Computed values

At the B3LYP-D4/C-PCM level, the third intermediate in the aqueous oxidation of the Ge-Sn bond of GeF3-SnH3 (a cluster model of GeSn) by peracetic acid (3 further explicit waters, etchant at 1 mol/L, multistep oxidation; at this point: with the bond broken and nothing in its place) shows a r(Ge–Sn_leaving) of 4.612 Å.

At the B3LYP-D4/C-PCM level, the second intermediate in the aqueous cleavage of the Ge-Sn bond of Ge(OH)3-SnH3 (a cluster model of GeSn) by HF (3 further explicit waters, etchant at 1 mol/L, associative path; at this point: with the bond broken and a new group on the center) shows a r(Ge–Sn_leaving) of 4.309 Å, an internuclear separation R(Ge–F) of the new bond of 1.757 Å and an entering group–reaction centre–leaving group bond angle of 155 deg.

At the B3LYP-D4/C-PCM level, the second transition state in the aqueous cleavage of the Ge-Sn bond of Ge(OH)3-SnH3 (a cluster model of GeSn) by water (3 further explicit waters, in pure water, associative path; at this point: Ge-Sn breaks) shows a r(Ge–Sn_leaving) of 3.569 Å and a magnitude of the imaginary vibrational frequency of 45 cm⁻¹.

According to B3LYP-D4/C-PCM, the second transition state in the aqueous cleavage of the Ge-Sn bond of GeH2(OH)-SnH3 (a cluster model of GeSn) by F⁻ (3 further explicit waters, etchant at 1 mol/L, direct path with no adduct; at this point: Ge-O forms and H transfer) has a r(Ge–Sn_leaving) of 4.589 Å, a magnitude of the imaginary vibrational frequency of 1216 cm⁻¹, a Ge-O distance (forming bond) of 2.084 Å and an angle between the incoming and leaving groups at the reaction center of 40 deg.

At the B3LYP-D4/C-PCM level, the second reaction intermediate (IM2) in the aqueous-phase Ge–Sn scission of the GeSn model cluster GeF3-SnH3 by HF (3 further explicit waters, etchant at 1 mol/L, associative path; at this point: adduct) shows a r(Ge–Sn_leaving) of 2.630 Å, an internuclear separation R(Ge–O) of the new bond of 2.124 Å and an entering group–reaction centre–leaving group bond angle of 177 deg.

According to B3LYP-D4/C-PCM, the intermediate in the aqueous oxidation of the Ge-Sn bond of Ge(OH)3-SnH3 (a cluster model of GeSn) by peracetic acid (3 further explicit waters, etchant at 1 mol/L, multistep oxidation; at this point: with the bond broken and nothing in its place) has a r(Ge–Sn_leaving) of 5.589 Å.

At the B3LYP-D4/C-PCM level, the first intermediate of Ge–Sn bond scission in GeH2(OH)-SnH3 (GeSn cluster model) by aqueous HF2⁻ (3 further explicit waters, etchant at 1 mol/L, direct path with no adduct; at this point: with the bond broken and a new group on the center) shows a r(Ge–Sn_leaving) of 4.028 Å, an internuclear separation R(Ge–F) of the new bond of 1.800 Å and an entering group–reaction centre–leaving group bond angle of 162 deg.